{"compound": "monoclinic Y₅ScSiSe₃S₂", "space_group": "Cm", "method": "r2SCAN meta-GGA", "formation enthalpy [eV per atom]": -2.0}